formula; space group; case; theory; remark; formation enthalpy [eV]
tetragonal InAlN2; I-42d, tetragonal; neutral Al antisite on the In site, 32-atom supercell, elemental reference states; LDA; -; -2.58
magnesite (magnesium carbonate); R-3c, rhombohedral; neutral C vacancy, 40-atom supercell, elemental reference states; PBE; -; 9.97
zinc blende gallium bismide; -; neutral Bi antisite on the Ga site, gallium-rich, 32 atoms/cell; SevenNet-l3i5 (machine-learned potential); -; 0.45
trigonal Nb4BCP2; P-3m1, trigonal; neutral C antisite on the P site, 32-atom supercell, elemental reference states; PBE; doubtful: it includes the strain energy of another functional's geometry; 2.06
TiSiC2; P3m1; neutral Ti-on-Si antisite (site 2 of 2), under -1.5% of biaxial strain in the (0001) plane (on the ordered crystal's own axes), 32-atom cell, from the pure elements; AM05; doubtful: it includes the strain energy of another functional's geometry; 0.69
HfZr; P-6m2; neutral Zr vacancy, 36-atom cell, Hf-rich; PBE; -; 2.11
MoVS4; P-6m2; neutral S vacancy (next to 3 Mo), 24-atom cell, from the pure elements; LDA; doubtful: it includes the strain energy of another functional's geometry; 3.55
rock salt rubidium bromide; -; neutral Br vacancy, bromine-rich, 32 atoms/cell; PBEsol; doubtful; 4.09
cubic MgAl2; Fd-3m, cubic; neutral Al antisite on the Mg site, magnesium-rich, 48 atoms/cell; SCAN; doubtful: it includes the strain energy of another functional's geometry; 0.39
monoclinic GeSi5N8; Pm, monoclinic; neutral N vacancy (site 8 of 8), 28-atom supercell, elemental reference states; PET-OMat-S (machine-learned potential); -; 4.99
monoclinic In4Al4As3Sb5; Cm, monoclinic; neutral As vacancy (site 2 of 3), 48-atom supercell, elemental reference states; MACE-MPA-0+D3(BJ) (machine-learned potential); -; 3.21
cubic Laves phase SrPd2; -; neutral Sr vacancy, palladium-rich, 24 atoms/cell; PET-OMat-S (machine-learned potential); -; -0.33
alpha-titanium(III) bromide; -; neutral Ti antisite on the Br site, titanium-rich, 32 atoms/cell; vdW-DF-C09; doubtful: it includes the strain energy of another functional's geometry; 1.20
orthorhombic Ti3MoSi8; C222, orthorhombic; neutral Ti vacancy (site 2 of 2), 36-atom supercell, elemental reference states; MACE-MPA-0 (machine-learned potential); -; 3.24
trigonal Ta3NbSi4C8; P3m1, trigonal; neutral Ta vacancy (site 1 of 3), 48-atom supercell, elemental reference states; PET-MAD-S 1.6 (machine-learned potential); -; 4.58
trigonal SnSi3C2Ge2; P3m1, trigonal; neutral Ge antisite on the Sn site, 32-atom supercell, elemental reference states; r2SCAN; doubtful: it includes the strain energy of another functional's geometry; -0.10
rhombohedral CoCuSi4; R-3m, rhombohedral; neutral Cu antisite on the Si site (10-fold site), 24-atom supercell, elemental reference states; PBE; -; 0.44
orthorhombic MgHfB4; Pmmm, orthorhombic; neutral B vacancy (site 1 of 2), 24-atom supercell, elemental reference states; PBEsol; -; 2.83
trigonal W2SSe3; P3m1, trigonal; neutral S antisite on the W site (next to 3 S and 3 Se), 24-atom supercell, elemental reference states; rev-vdW-DF2; -; 5.48
trigonal In2AlAsSb2; P3m1, trigonal; neutral H interstitial defect, biaxial ε∥ = +2%, (0001) plane in the ordered lattice's basis, cell size 24 atoms, μi at pure-element values; r2SCAN; doubtful: it includes the strain energy of another functional's geometry; 1.36
orthorhombic K2AgBi; Cmcm, orthorhombic; neutral Ag vacancy, 32-atom supercell, elemental reference states; PBE+D3(BJ); doubtful: it includes the strain energy of another functional's geometry; 0.68
cubic YAg4In; F-43m, cubic; neutral In vacancy, 24-atom supercell, elemental reference states; MACE-MPA-0 (machine-learned potential); -; 1.59
tetragonal HfZrN2; P4/mmm, tetragonal; neutral N vacancy (next to 4 Hf and 2 Zr), in-plane strain: -0.8% biaxial, plane: (001), cell size: 32 atoms, μi = μi(pure element); PBEsol; -; 3.60
A7 elemental antimony; -; neutral N interstitial defect, in-plane strain: -2% biaxial, plane: (0001), cell size: 32 atoms, μi = μi(pure element); PBE; doubtful: it includes the strain energy of another functional's geometry; 2.31